HSE06-D3(BJ)//r2SCAN+rVV10 predicts that the reaction Al(CF3COO)2* + F* + CF3COOH(g) → Al(CF3COO)3* + HF(g) at the added Al atom (originally bonded to 5 F) on α-AlF3 (01-12) surface with one additional AlF3 unit on it (1.92 nm² cell) (remark: not checked against measurements; a state may be metastable) has a reaction energy of the ligand's uptake of 0.15 eV.